First-principles data

| Crystal | Space group | Case | Functional | Remark | Result |
|---|---|---|---|---|---|
| PtAu<sub>7</sub> | Fm-3m | neutral Au<sub>Pt</sub>, supercell of 32 atoms, under gold-rich conditions | GAM | doubtful: it includes the strain energy of another functional's geometry | formation energy E<sub>f</sub> 0.41 eV |
| Cd6S2SeTe3 | P3m1 | neutral Te-on-Cd antisite (site 2 of 6), 36-atom cell | r2SCAN+D3(BJ) | - | calculated width of the largest electronic gap close to E<sub>F</sub> 0.644 eV; calculated electronic gap between occupied and empty levels 0.644 eV |
| Rb2Li2Zn2TeS3 | C2 | - | LMBJ | - | calculated band gap E<sub>g</sub> 3.48 eV |
| Hf<sub>2</sub>CuGe | P2<sub>1</sub>/m | (010) slab, 3.7-Å-thick slab | r2SCAN+D3(BJ)-ATM | - | density of states within about 0.2 eV of the Fermi energy 1.131 states/eV per atom |